Within PBEsol, CsAgPbF6 (P312, No. 149) (remark: doubtful) is found to have a low-frequency dielectric constant of 6.4.
ZrCuGa (F-43m, No. 216) was studied in HSE06, where its density of electronic states g(E) within roughly 0.2 eV on either side of the Fermi level equals 0.066 states/eV per atom.
Within PBEsol, Ti3Ga (Cmcm, No. 63) (fixed Ti3Si cell) is found to have an electrical resistivity at 300 K of 51.7 μΩ cm.
Within HSE06, BaNbNO2 (P4mm, No. 99) is found to have a volumetric mass density of 6.259 g/cm³, a ⟨dNN⟩ of 2.088 Å, a lattice parameter a of 4.021 Å, a lattice parameter c of 4.533 Å and an average distance from the Ba site to its 8 nearest neighbors of 2.840 Å.
BaSrPb4As4 (P2/m) was studied in optB88-vdW, where its Voigt–Reuss–Hill shear modulus equals 17.90 GPa, its VRH Young's modulus equals 44.58 GPa, its ν_VRH equals 0.245, its isotropic aggregate VP equals 2.801 km/s, its isotropic aggregate VS equals 1.627 km/s and its elastic-constant Debye temperature TD equals 167.2 K.
Co2AgAl (P3m1) (+2% uniaxial strain along [1-100]) was studied in HSE06, where its calculated band-gap energy equals 0.00 eV.
Rb2MgI4 (I4/mmm, No. 139) was studied in LAK, where its formation energy from the elements equals -1.59 eV atom⁻¹.
Ca2PtAuP2 (P-6m2) (+1.5% biaxial strain in the (001) plane) was studied in HSE06 (remark: without LO-TO splitting), where its top zone-centre optical mode equals 304 cm^-1.
Lu6WO12 (R-3, No. 148) was studied in B3LYP, where its calculated band-gap energy equals 4.61 eV.
ordered Zr0.5Ti1.5Ge (I4mm, No. 107) was studied in WC, where its density of electronic states g(E) within roughly 0.2 eV on either side of the Fermi level equals 0.992 states/eV per atom.
ScBiO4 (C2/c, No. 15) was studied in r²SCAN, where its volumetric mass density equals 7.346 g/cm³, its ⟨dNN⟩ equals 2.072 Å, its lattice parameter a equals 7.046 Å, its b-axis lattice constant equals 10.85 Å, its lattice parameter c equals 5.095 Å and its angle between the a and c axes of the conventional cell equals 132.4 deg.
Within HSE06, Zn3InAl (P63mc, No. 186) (remark: doubtful: it includes the strain energy of another functional's geometry) is found to have a formation energy from the elements of 0.11 eV atom⁻¹.
Gd3CuO6 (P-1, No. 2) was studied in r²SCAN, where its conduction-band effective mass equals 1.99 mₑ.
Within PBEsol, PtAu4 (I4/m, No. 87) ((100) plane strained biaxially by -1.5%) (remark: without LO-TO splitting) is found to have a top zone-centre optical mode of 148 cm^-1.
LuGa2Ge2 (I4/mmm, No. 139) was studied in LDA, where its density of electronic states g(E) within roughly 0.2 eV on either side of the Fermi level equals 0.410 states/eV per atom.
Within PET-OMAD-S+D3(BJ) (machine-learned potential), CsKTeBr4I2 (I-4m2, No. 119) (remark: doubtful: the cell and its end members may not have kept one structure) is found to have an enthalpy of mixing ΔH_mix from the I4/mmm end members Cs2TeBr4I2 and K2TeBr4I2 of 2.341 meV/atom.
Cu3Ni4Ge2 (P-3m1, No. 164) was studied in MACE-MPA-0 (machine-learned potential), where its volume equals 11.8 Å^3/atom.
Within PBEsol, Sc2InN3 (Immm, No. 71) (+3% strain applied along the [100] axis) is found to have an E(ε) − E(0) of 10.62 meV/atom and a stress along the uniaxial loading direction (positive for tension) of 9.719 GPa.
Within r²SCAN, YNi (Cmcm, No. 63) is found to have a softest optical mode frequency at q = 0 (negative if unstable) of 125.3 cm^-1.
Within HSE06, gamma-TiCu (P4/nmm) (+3% biaxial strain in the (110) plane, other dimensions held) (remark: without LO-TO splitting) is found to have a top zone-centre optical mode of 294 cm^-1.
Within PBEsol, SrGa2Se2Te2 (Cccm, No. 66) is found to have a Voigt–Reuss–Hill shear modulus of 17.59 GPa, a VRH Young's modulus of 44.14 GPa, a ν_VRH of 0.255, an isotropic aggregate VP of 3.211 km/s and an isotropic aggregate VS of 1.842 km/s.
Within HSEsol, rock-salt MgSe (Fm-3m) is found to have a calculated band-gap energy of 2.65 eV. In experiments on MgSe (zinc blende, F-43m), the band gap is 4.05 eV (300 K).
MoS3 (Imma, No. 74) ((001) plane strained biaxially by +2%) was studied in r²SCAN, where its maximum distance from Mo to its first-shell neighbors equals 2.415 Å and its out-of-plane strain normal to (001) equals -2.528 %.
MgTiN2 (R-3m, No. 166) (at 3 GPa) was studied in B3PW91, where its volume equals 9.6 Å^3/atom.
MgCdZn2S4 (P-42m, No. 111) was studied in r²SCAN, where its lattice parameter a equals 5.549 Å, its lattice parameter c equals 5.636 Å, its volumetric mass density equals 3.786 g/cm³, its ⟨dNN⟩ equals 2.386 Å and its S–neighbour distance averaged over the 4 closest atoms equals 2.417 Å.
Within r²SCAN, MoTiSiGe3 (C2) (-1.5% biaxial strain in the (010) plane) is found to have a density of electronic states g(E) within roughly 0.2 eV on either side of the Fermi level of 0.325 states/eV per atom and a half-trace of the in-plane stress tensor (compression negative) of -5.663 GPa.
Mg3Zr (P4/mmm, No. 123) was studied in PBEsol, where its ρλ product along [001] equals 30.70 10⁻¹⁶ Ω m².
VMoGe4 (C2/m, No. 12) was studied in r²SCAN+SOC, where its density of electronic states g(E) within roughly 0.2 eV on either side of the Fermi level equals 0.382 states/eV per atom.
Rb4HCl3 (Cmmm) was studied in r²SCAN+D3(BJ)-ATM, where its ε∞ (isotropic average) equals 2.320 and its long-wavelength refractive index n∞ averaged over polarisation directions equals 1.523.
Y4Co4InGa (C2/m, No. 12) was studied in PBEsol, where its calculated band-gap energy equals 0.00 eV.
RbLaO2 (R-3m, No. 166) was studied in LAK, where its conduction-band effective mass equals 0.66 mₑ.
Within GW (G0W0 from r²SCAN), RbNaPtC2 (P3m1, No. 156) is found to have a calculated minimum direct band gap of 1.283 eV.